intermetallic BaZnGa (space group P-6m2), neutral Zn self-interstitial (Zn_i), 24-atom cell, from the pure elements; PET-OMat-S (machine-learned potential); E_form: 0.44 eV
lanthanum scandium thallium selenide LaScTl2Se4 (space group P2/m), neutral Sc vacancy (V_Sc), 32-atom cell, from the pure elements; MACE-MPA-0 (machine-learned potential); E_form: 5.03 eV